Calculations on an In atom (neighbours O at 2.07, 2.09, 2.18 and 2.31 Å; H at 1.91 Å; nearest metal In at 3.33 Å; 1.91 Å from the defect) at interstitial H (charge -1; as H on metal; nearest metals In at 1.9 Å, In at 2.0 Å, Ga at 2.8 Å, In at 3.0 Å and In at 3.1 Å) in amorphous InGaZnO_x (In/Ga/Zn molar ratio 4/1/1) with HSE06 on r2SCAN geometries (remark: such values missed their lab check, which had only other elements; a learned potential made the glass; usually not the lowest form at this charge) yield a QCC C_Q for In-115 of 176 MHz and an EFG asymmetry parameter η of 0.87. With transition-state theory on optB88-vdW//r2SCAN+rVV10, we obtain for the reaction Hf(OtBu)4 → Hf(OtBu)3* + OtBu* (Hf(OtBu)4 = tetrakis(tert-butoxo)hafnium) at a full inhibitor layer of butanethiol (bound by BuSH → C4H9* + S* + ½ H2; 2.7 per nm²), less one molecule per cell, on bare W(110) (1.48 nm² cell, gas at 10 Pa) (remark: not checked against measurements; from a constrained structure, not a true saddle; the inhibitors move aside, over an unknown barrier; with estimated vibrations) a decadic logarithm of the rate coefficient in s⁻¹ for reaction out of the adsorbed state at 250 °C of -2.3. Calculations on the reaction MoO2(acac)2 → MoO(acac)2* + O* (MoO2(acac)2 = bis(acetylacetonato)dioxomolybdenum) at a full inhibitor layer of bis(dimethylamino)dimethylsilane (bound by SiMe2(NMe2)2 → SiC6H17N2* + ½ H2; 2.0 per nm²) on pristine Mo(110) (1.54 nm² periodic slab model) with r2SCAN+rVV10 (remark: not checked against measurements; from a constrained structure, not a true saddle; the inhibitors move aside, over an unknown barrier; the top may be a constrained point on the way into the layer) yield a ΔETS (vs. separated reactants) of -0.10 eV and a shift of the transition-state energy by the inhibitor, inhibited less uninhibited surface, each at its best site of 6.25 eV. Calculations on the reaction [V(OH)2(H2O)4]⁺(aq) ⇌ [V(OH)3(H2O)3](aq) + H⁺(aq) with r2SCAN-D4/SMD//B3LYP-D4 with 12 explicit outer waters (remark: the same calculation in ωB97M-V/SMD missed its lab check; the method's mean absolute error on like measurements is 2.6 log units) yield a pKa value at 25 °C of 4.4. With r2SCAN ΔSCF, we obtain for a random atom in amorphous In-Ga-Zn oxide (In:Ga:Zn = 1:1:2) (defect-free) (remark: not checked against measurements; a learned potential made the glass) a mean Ga 2p core-level binding-energy shift over 12 sites (relative to the Ga mean in the defect-free film) of -0.01 eV, a Ga 2p BE shift vs. the defect-free film's Ga mean (lowest of 12 sites) of -0.41 eV, a ΔBE(Ga 2p) relative to the Ga mean in the defect-free film (max of 12 sites) of 0.42 eV, a dispersion (1 s.d.) of gallium 2p core-level shifts among 12 sites of 0.25 eV, a ΔEB(Ga 2p) relative to the Ga average in the defect-free film (mean of the 8 sites coordinated to 4 O) of -0.03 eV and a ΔEB(Ga 2p) relative to the Ga average in the defect-free film (mean of the 4 sites coordinated to 5 O) of 0.04 eV. With B2GP-PLYP-D3(BJ)//ωB97X-D3(BJ), we obtain for gas-phase CF3⁺ production via e⁻ + CF3NF2 → CF3⁺ + NF2 + 2e⁻ (parent molecule: pentafluoromethylamine) (remark: this method's mean absolute error is over its lab check's limit) a 0 K thermochemical limit for the reaction of 11.60 eV. Calculations on CH3CHCH2(ads) → CH3CHCH(ads) + H(ads) on Si-terminated PtSi(011) (axes b < a < c) with harmonic transition-state theory on RPBE//rev-vdW-DF2 yield a log₁₀ of the forward rate constant kf (s⁻¹) at 200 °C of -4.6, a log₁₀ of the forward rate constant kf (s⁻¹) at 300 °C of -1.6, a log₁₀ of the forward rate constant kf (s⁻¹) at 400 °C of 0.6, a log10 of the reverse reaction rate per site in s⁻¹ at unit coverages and 300 °C of -2.8 and a log₁₀ of the surface reaction probability per collision from the gas phase at 300 °C of -10.4. With DFT (r2SCAN), we obtain for an O atom (bonded to 1 In and 2 Zn; to 1 In and 3 Zn without the defect; 2.97 Å from the defect) at an O vacancy (charge 0; the missing O was bonded to 3 In and 1 Zn; nearest metals In at 2.0 Å, In at 2.4 Å, Zn at 2.6 Å, In at 2.8 Å and Zn at 3.4 Å) in amorphous InZnO_x (In/Zn = 1/1) (remark: such values missed their lab check; a learned potential made the glass) an oxygen-17 quadrupolar coupling C_Q of 4.17 MHz and an EFG asymmetry parameter η of 0.52. With DFT (r2SCAN), we obtain for an O atom (neighbours Ga at 1.84 Å (which has 4 O), Ga at 1.91 Å (5 O), Zn at 2.02 Å (5 O)) in non-crystalline InGaZnO4 formed by cooling at 270 kelvin per picosecond (quenched structure 5, no defects) (remark: not checked against measurements; a learned potential made the glass) an initial-state chemical shift of the O 1s binding energy from its mean in the defect-free film of -0.60 eV. Calculations on a suspended (001)-oriented film, 1.17 nm in thickness, of tetragonal moly disilicide (MoSi2) (I4/mmm, no. 139) (atomic layers: 9, termination: Si on Mo (both surfaces), as-cut outer layer spacing: 1.29 Å, adsorbate: Cl (ordered, top surface), coverage: 9.7 atoms/nm²) with DFT (r2SCAN) (remark: this method missed its lab check on elements' work functions) yield an average work function of the top and bottom surfaces of 4.96 eV. With r2SCAN with semicore states, we obtain for an In atom (bonded to 5 O at 2.01 to 2.21 Å) in amorphous InGaZnO_x (In/Ga/Zn molar ratio 4/2/3) (quenched structure 3, no defects) (remark: such values missed their lab check, which had only other elements; a learned potential made the glass) a QCC C_Q for In-115 of -151 MHz. Calculations on the elementary step CoCl2* → CoCl* + Cl* at the Co/Si-terminated (100) surface of CoSi with RPBE//rev-vdW-DF2 (remark: this method puts whole depositions too far uphill) yield a reaction energy E_rxn, non-interacting separate adsorbates of 0.29 eV. Calculations on the elementary step COH* → CO* + H* at the Al/Ni-terminated (110) surface of NiAl with optB88-vdW//rev-vdW-DF2 (remark: the same calculation in rev-vdW-DF2 missed its lab check) yield an activation energy from the adsorbed reactant of 0.98 eV. Calculations on the reaction Si-H + CH3OH → Si-OCH3 + H2 of one molecule with one Si-H bond in a-SiN:H with 20 at.% H (Si44N62H26 model) (for a single 1.47 Å bond judged typical, the attacked silicon binding hydrogen at 1.47 Å and three nitrogen atoms at 1.69, 1.70 and 1.71 Å, the leaving hydrogen binding 1 Si) with r2SCAN+rVV10 (remark: barely checked against measurements; the glass is a bond-switching model; probably about 0.2 eV too low, to judge by coupled cluster on molecules) yield a barrier height ΔE‡ relative to the infinitely separated molecule and glass of 1.78 eV and an Ea (from the molecule's lowest state next to the bond) of 2.71 eV. With DFT (r2SCAN), we obtain for the hcp Ru(0001) / D513 Ni2Al3(11-20) junction (bottom-to-top order, 11:2 surface-cell match, maximum strain 2.3%, 2° twist between close-packed rows of successive crystals) (remark: an idealized interface) a Ru–Ni2Al3 interlayer spacing (Ru bottom, Ni2Al3 top) of 2.17 Å, an interfacial Ru-Al bond length (shortest), lower Ru and upper Ni2Al3 of 2.52 Å and an interfacial Ru-Ni bond length (shortest), lower Ru and upper Ni2Al3 of 2.49 Å. Calculations on one impact of a neutral 35 eV Ar atom on fluorinated monoclinic HfO2(-111), with 18.3 F per nm² (incident along the normal, aimed at a point 0.1 Å from the highest Hf atom, on a line that passes 0.54 Å from F 1.8 Å above the top and 0.10 Å from Hf at the top, slab at 0 K) with RPBE on r2SCAN geometries (remark: not checked against measurements; one trajectory, not a mean) yield a residual energy change ΔE (relaxed slab and departed species at rest minus unperturbed slab and free projectile) of 1.62 eV. With PBEsol on HSE06 geometries, we obtain for interstitial H in zinc-blende GaP (F-43m) (charge 0, spin 1/2, about C3v symmetry, nucleus: P with 4 Ga at 2.36 to 2.37 Å, 2.37 Å from the atom with the most spin, mean of 3 alike) (remark: this charge is never the stable one) an atomic spin population (Voronoi partitioning) of 0.042 electrons. With r2SCAN-D4/SMD//B3LYP-D4 with 12 explicit outer waters, we obtain for the aqueous half-reaction [MoF2(OH)2(H2O)2] + e⁻ ⇌ [MoF2(OH)2(H2O)2]⁻ (remark: the method's mean absolute error on like measurements is 0.30 V) a standard reduction potential E° versus the standard hydrogen electrode of -0.50 V. With DFT-PBEsol, we obtain for Zn in an interstitial position (Zn_i) in zinc blende gallium monoarsenide (F-43m, no. 216) (q = +2) a nearest-neighbor Zn–As distance (4 As atoms) of 2.52 Å, a Zn–As bond-stretching stiffness for each of the 4 As atoms closest to Zn of 3.1 eV/Å², a nearest-neighbor Zn–Ga distance (6 Ga atoms) of 2.93 Å and a Zn–Ga bond-stretching stiffness for each of the 6 Ga atoms closest to Zn of 1.4 eV/Å². Calculations on Ru in place of one Pt atom 4.6 Å below the Pt(111) surface with BEEF-vdW on rescaled rev-vdW-DF2 geometries (remark: the same calculation in rev-vdW-DF2 missed its lab check on pure metals) yield a substitutional formation energy E_form (Ru supplied by solid ruthenium, Pt removed to solid platinum) of 0.05 eV. Calculations on a free-standing 0.87 nm diameter [10-10] nanowire of Os (P63/mmc) (20 atoms per repeat, 300 K, current along the wire) with PBEsol on rescaled r2SCAN geometries (remark: not checked against measurements; functionals differ widely on its moments) yield a G_ball of 5.87 G₀, a Sharvin conductance per unit cross section GSh/A of 0.773 ×10¹⁵ S/m², a conductance per unit cross section relative to bulk in the ballistic limit of 0.680 and an electrical conductivity normalized to the bulk value for the same constant relaxation time of 0.181. Calculations on a defect pair of As at a substitutional site and the vacancy (As_Si–Vac_Si) in diamond cubic elemental silicon (Fd-3m, no. 227) (charge 0, spin 1/2, about Cs symmetry, nucleus: Si with 4 Si at 2.35 to 2.36 Å, 3.83 Å from the atom with the most spin, mean of 2 alike) with hybrid DFT (HSE06) (remark: the isotropic part lacks core polarization) yield an isotropic hyperfine constant a(²⁹Si) of -28.4 MHz and a b(²⁹Si) (A∥ = a + 2b) of -4.78 MHz. Calculations on the gas-phase dissociative electron attachment e⁻ + SiH2(NCMe) → SiH2⁻ + MeCN (NCMe: acetonitrile) with r2SCAN-D4//ωB97X-D3(BJ) (remark: not checked against measurements) yield a 0 K thermochemical limit for the reaction of -0.23 eV. Calculations on the gas-phase dissociative ionization e⁻ + SnF4(CO) → SnF3(CO) + F⁺ + 2 e⁻ with B2GP-PLYP-D3(BJ)//ωB97X-D3(BJ) (remark: not checked against measurements) yield a 0 K thermochemical limit for the reaction of 22.00 eV. With rev-vdW-DF2, we obtain for GeF4(cr) (crystalline molecular solid, I-43m symmetry, primitive-cell Z = 1) an average Ge–F bond length of 1.715 Å, a shortest Ge···F contact between neighbouring molecules of 3.03 Å and a closest intermolecular F···F contact of 2.95 Å. Calculations on a defect pair of N at the O position and a Zn vacancy defect (N_O–Vac_Zn) in zincite (zinc monoxide) (charge +1, spin 1, about C1 symmetry, nucleus: O with 4 Zn at 1.93 to 1.99 Å, 3.38 Å from the atom with the most spin) with hybrid DFT (HSE06) yield a PAW-sphere p spin population of the atom of 0.011 electrons. With ωB97M-V/SMD//B3LYP-D4 with no outer waters, we obtain for the aqueous conversion of [Ni(C6H6O7)(H2O)3] (octahedral, triplet, ligand bound by 1 alcohol OH and 2 carboxyl O, protonated at carboxyl O and coordinated alcohol O) to [Ni(C6H6O7)(H2O)4] (octahedral, triplet, ligand bound by 1 alcohol OH and 1 carboxyl O, protonated at carboxyl O and coordinated alcohol O) (balanced by liquid water; ligand, in any protonation state: citrate) (remark: not checked against measurements) a standard Gibbs free energy change at 25 °C of 19.8 kJ mol⁻¹. Calculations on S substituting for Sc at the Σ5 (310)[001] symmetric tilt grain boundary in L12 Al3Sc (1.89 solute atoms per nm²) with PBEsol + Landauer transport (remark: the same calculation in r2SCAN missed its lab check on pure metals' clean boundaries; may not be converged) yield an added area-specific resistance vs. the undoped boundary of 0.31 fΩ m², a Sharvin-corrected specific resistance of 2.07 fΩ m², an average reflection probability R of 54.6 % and an area-normalised Landauer conductance, G/A of 0.2638 ×10¹⁵ S/m². Calculations on polar orthorhombic (Pca21) ZrO2 with Y on 6.25% of the cation sites and compensating vacancies on 1.56% of the O sites ((111) film at -3% biaxial strain, one quasi-random Zr30Y2O63 cell) with DFT-PBEsol (remark: not checked against measurements) yield an average clamped static dielectric constant of 27.9, an out-of-plane static relative permittivity of the film, strain-clamped of 27.5, an average high-frequency dielectric constant ε∞ of 5.42, a static k value along the long a-axis at fixed strain of 21.4, an εb at fixed strain (static) of 27.0 and an εc at fixed strain (static, polar axis) of 35.3. With hybrid DFT (HSE06), we obtain for Cr at the In position (Cr_In) in c-indium sesquioxide (charge 0, spin 3/2, on the In site with 6 O at a mean 2.18 Å, about S6 symmetry, nucleus: Cr with 6 O at 2.05 Å, part of the defect and with the most spin) an atomic spin population (Voronoi partitioning) of 2.918 electrons, a site-projected net spin of s character (PAW sphere) of 0.026 electrons, a PAW-sphere p spin population of the atom of 0.026 electrons and an atomic d spin population ρd (PAW sphere) of 2.866 electrons. Calculations on the aqueous cleavage of the Si-Si bond of Si(BH3⁻)(SiH3)(OH)-SiH3 (a cluster model of silicon with boron) by HF2⁻ (microsolvated by 3 additional H2O, c(etchant) = 1 mol/L, direct path without an adduct) with r2SCAN-D4/SMD//B3LYP-D4 (remark: this method missed its lab check; continuum solvation is poor at so high a charge) yield an overall free-energy barrier ΔG‡ (25 °C, largest climb from the reactants or any earlier minimum) of 88.4 kJ mol⁻¹ and a log10 of the reaction rate per bond in 1/s from the Eyring equation at 25 °C with 1 M etchant of -2.7. With ωB97X-D3(BJ), we obtain for gaseous BF(OH)2⁺ (doublet, cation of: fluorodihydroxyborane) a ZPE correction of 0.894 eV, a min. harmonic vib. freq. of 178 cm^-1 and a highest harmonic vibrational frequency of 3680 cm^-1.